PBEsol run on Mo2CoNi2Si4 (P-3m1) finished: density of states within about 0.2 eV of the Fermi energy = 0.948 states/eV per atom, Voigt–Reuss–Hill shear modulus = 73.25 GPa, isotropic Young's modulus in the Voigt–Reuss–Hill (VRH) scheme = 195.2 GPa, second-order elastic constant C11 = 286.8 GPa, second-order elastic constant C12 = 128.0 GPa, second-order elastic constant C13 = 155.3 GPa
r2SCAN+rVV10 run on trigonal ordered Cd0.5Zn0.5Te (P3m1), substitutional Ag impurity at the Zn site (AgZn), sublattice concentration 1/9 finished: energy of substitution = 1.34 eV
HSEsol+SOC run on cubic SrLaAgIn intermetallic (F-43m) finished: density of states within about 0.2 eV of the Fermi energy = 0.635 states/eV per atom, average Fermi velocity = 4.628 10⁵ m/s
LDA+U run on trigonal barium manganese tungsten oxide (BaMnWO6) (P312), (11-20) surface plane, 7.6 Å slab finished: CBM depth below vacuum = 5.08 eV
HSE06 run on (11-20) trigonal ordered Hg0.25Zn0.75S surface (P3m1), 7.7 Å slab finished: CBM depth below vacuum = 3.78 eV
HSE06 run on (0 0 1) cubic PoSe3 surface (Im-3m), 17.6 Å slab finished: computed band gap = 0.00 eV
r2SCAN run on orthorhombic Ba3Al4 intermetallic (Immm), (0 1 0) surface plane, 12.7 Å slab (remark: doubtful: it includes the strain energy of another functional's geometry) finished: surface energy per unit area = 0.77 J/m2
r2SCAN run on tetragonal yttrium scandium niobium germanide (YScNb2Ge2) (P4mm), neutral interstitial H (H_i), 24 atoms/cell finished: density of states within about 0.4 eV of the Fermi energy = 0.637 states/eV per atom
r2SCAN+rVV10 run on orthorhombic barium manganese copper silicide (Ba4MnCuSi6) (Fmm2) (remark: not the ground state) finished: density of states within about 0.4 eV of the Fermi energy = 0.428 states/eV per atom, spin polarization near the Fermi level = -23.95 %, highest spin moment of any atom = 4.028 μ_B, formation energy referenced to the Fmmm phases of Ba2CuSi3 and Ba2MnSi3 = 7.231 meV per atom
r2SCAN+rVV10 run on Ru2NiAgAl6 (Amm2), neutral Ni-on-Ru antisite (next to 9 Al, 1 Ni and 4 Ru), 30-atom cell finished: density of states within about 0.4 eV of the Fermi energy = 0.267 states/eV per atom
r2SCAN run on Co3Pt4Ni (I4/mmm) finished: density of states within about 0.2 eV of the Fermi energy = 0.775 states/eV per atom, spin polarization near the Fermi level = -60.02 %, highest spin moment of any atom = 2.198 μ_B
HISS run on Ti5NbC3N3 (P3m1), O substituting for N (site 3 of 3), 1 in 12 finished: density of states within about 0.4 eV of the Fermi energy = 0.255 states/eV per atom